Calculated properties

Formula & Symmetry & System & Functional & Theoretical least direct gap [eV] \\
\hline
K2Sn2S5 & C2/c & on the r2SCAN+rVV10 structure & r²SCAN0 & 3.51 \\
orthorhombic Ca$_{10}$Ge$_{16}$B$_6$O$_{51}$ & Pba2, no. 32 & - & rev-vdW-DF2 & 3.02 \\
tetragonal La$_{10}$OSe$_{14}$ & I4$_1$/acd, no. 142 & structure from r2SCAN with the rVV10 vdW correction & G₀W₀@r²SCAN & 2.84 \\
omeiite (OsAs$_2$) & - & - & rVV10 & 0.80 \\